| Crystal | Case | Theory | Remark | Wavenumber of the guest's highest vibration in the harmonic approximation (sheet immobilised) [cm-1] | 2nd highest harmonic normal-mode frequency of the guest with all host atoms fixed [cm-1] | 3rd highest harmonic frequency of the guest with the sheet frozen, imaginary given as negative [cm-1] |
|---|---|---|---|---|---|---|
| one F atom on free-standing graphene with a 21.8° tilt boundary of pentagons and heptagons | at the transition state for passing through | r2SCAN+rVV10 | bonds of the sheet break open | 880 | 543 | -249 |